Calculated properties

fluorinated anatase TiO₂(101) (5.2 nm⁻² terminal F, 5.2 nm⁻² bridging F) after O→F exchange of 3.4 O nm⁻², 2 F per O (cell area 1.16 nm²) was studied in HSE06//r2SCAN+rVV10 (remark: a rebuilt layer, which a real surface needn't reach), where its E_VBM − E_vac for the upper half of the slab equals -10.62 eV and its conduction band minimum of the slab's upper half relative to vacuum equals -6.61 eV.
initially clean Si(100)-p(2×2) with buckled dimers after adsorption of 6.8 HBr molecules per nm² (cell area 1.18 nm²) was studied in HSE06//r2SCAN+rVV10 (remark: a rebuilt layer, which a real surface needn't reach; r2SCAN+rVV10 missed its lab check on level shifts), where its E_VBM − E_vac for the upper half of the slab equals -6.24 eV and its conduction band minimum of the slab's upper half relative to vacuum equals -4.18 eV.